With r2SCAN meta-GGA, we obtain for Ga4Rh2Ba3 (C2/m) an average Bader volume per Ba atom of 28.5 Å³, an average Bader volume per Rh atom of 24.9 Å³ and an average Bader volume per Ga atom of 25.3 Å³.
Calculations on Sn2PdNiZr2 (Pm) with r2SCAN meta-GGA yield a 5s orbital population per Sn atom (occupied states) of 1.4, a Sn 5s-band center vs. VBM (occupied states) of -7.69 eV, a 5p orbital population per Sn atom (occupied states) of 3.1 and a Sn 5p-band center vs. VBM (occupied states) of -2.50 eV.
Calculations on Ca3Ni2Si3 (Cmcm) with r2SCAN meta-GGA yield an imaginary part of the interband dielectric function at 3 eV of 8.3 and an imaginary part of the interband dielectric function at 5 eV of 6.0.
With r2SCAN+U shifted to the HSE06 gap, we obtain for Cu3Fe2Se6O18 (P2_1/c) a principal index of refraction at λ = 589 nm with vibration direction 44° from c of 1.97, a refractive index for 589 nm light polarised parallel to the b-axis of 2.00 and a refractive index at 589 nm in a direction 38° from the a axis of 2.07.
With r2SCAN+rVV10, we obtain for PdCs6Sb2 (R-3m) an intraband plasma frequency of 0.20 eV, a square root of the mean-square Fermi velocity of 1.77 ×10⁵ m/s, a lowest free-carrier plasma energy of 0.18 eV and a largest intraband plasma frequency of 0.22 eV.
With HSE06 hybrid DFT, we obtain for C7H7IO (Pca2_1) a calculated E_gap of 4.39 eV.
With r2SCAN meta-GGA, we obtain for SnIn5Mg6 (Cmmm) an average Bader volume per Mg atom of 8.2 Å³, an average Bader volume per In atom of 36.9 Å³ and an average Bader volume per Sn atom of 40.0 Å³.
With r2SCAN+U, we obtain for Ti2VO10P2 (P2_1/c) an elastic stiffness constant C46 of -1.1 GPa.
With r2SCAN meta-GGA, we obtain for OsSrRa2O6 (I4/m) an intraband plasma frequency of 0.79 eV, a square root of the mean-square Fermi velocity of 0.86 ×10⁵ m/s and a resistivity–mean free path product (ρλ) of 77.1 ×10⁻¹⁶ Ω m².
With r2SCAN meta-GGA, we obtain for GaPt3Ti2 (P2/m) an orbital-resolved DOS at EF for Ti 3d (eV⁻¹ per Ti atom) of 0.50, an orbital-resolved DOS at EF for Pt 5d (eV⁻¹ per Pt atom) of 0.14, an orbital-resolved DOS at EF for Ga 4s (eV⁻¹ per Ga atom) of 0.024 and an orbital-resolved DOS at EF for Ga 4p (eV⁻¹ per Ga atom) of 0.12.
With r2SCAN meta-GGA, we obtain for Zn4Ni9Sr (I4/mcm) a N(EF) of 0.74 per eV per atom.
With r2SCAN+rVV10, we obtain for NpHgSr2S5 (Cmc2_1) an effective mass of electrons of 11.00 m₀.